Simulation summary

At the DFT-HSE06 level, La2Mn2O3S2 (I4/mmm) (remark: not the ground state) shows a formation energy from the elements of -2.5 eV per atom.
At the rVV10 level, HfVSe$_3$Te (P3m1, #156) shows a formation energy from the elements of -0.8 eV per atom.
According to DFT-r2SCAN, SnGe$_5$N$_8$ (Pm, #6) (remark: doubtful: two programs disagree under PBEsol) has a formation energy from the elements of -0.1 eV per atom.
At the DFT-PBEsol level, In$_2$CH$_2$ (P$\bar{3}$m1, #164) shows a formation energy from the elements of 0.7 eV per atom.
At the DFT-HSE06 level, Ta5Nb3Au2 (Amm2) shows a formation energy from the elements of -0.1 eV per atom.
According to DFT-r2SCAN, SnCuP (P$\bar{6}$2m, #189) has a formation energy from the elements of 0.2 eV per atom.
According to GAM, Cs3AsO4 (P63) (remark: doubtful: it includes the strain energy of another functional's geometry) has a formation energy from the elements of -1.5 eV per atom. Experimentally, Cs3AsO4 (phase not stated) has a formation enthalpy of -1668.5 kJ/mol (298.15 K).
At the TPSS level, K$_2$TlTaSe$_4$ (I$\bar{4}$2m, #121) shows a formation energy from the elements of -1.0 eV per atom.